{"compound": "orthorhombic Ta3CN2", "space_group": "Imm2, #44", "system": "Imm2 ordering, 33% unlike pairs", "method": "SevenNet-l3i5 (machine-learned potential)", "relative energy taking the Imm2 atomic ordering with 50% unlike-species pairs as zero [meV atom⁻¹]": 22.13}
{"compound": "W2MoN3", "space_group": "Amm2", "method": "DFT (LDA)", "remark": "doubtful: it includes the strain energy of another functional's geometry", "relative energy taking the Imm2 atomic ordering with 50% unlike-species pairs as zero [meV atom⁻¹]": -0.199}